CCSD(T)//ωB97X-D3(BJ) run on bimolecular gas-phase abstraction step SiH3 + TaF5 → SiH3F + TaF4 (remark: the same calculation in ωB97M-V missed its lab check on activation energies; strong spin-orbit coupling is left out; its basis overbinds saddles with such heavy atoms, so the barrier is probably too low) finished: enthalpy barrier at 298 K with respect to the free reactants on the doublet potential energy surface = 14.6 kJ mol⁻¹